Simulation summary

- orthorhombic AgAlTe$_2$ (Ibam, No. 72): a fit to the RPA's screening (on r2SCAN's bands) inverse range of the screening 1.19 Å⁻¹